* NbMo4N3 (space group C2/m): PBEsol with the coupling to phonons γ 25.72 mJ/(mol K²)
* TiNb4MoSn2 (space group P-4m2): PBEsol with the coupling to phonons γ 72.02 mJ/(mol K²)
* V5CN4 (space group P-6m2): PBEsol with the coupling to phonons γ 11.66 mJ/(mol K²)
* Zr3Al2 (space group P42/mnm): PBEsol with the coupling to phonons γ 27.78 mJ/(mol K²)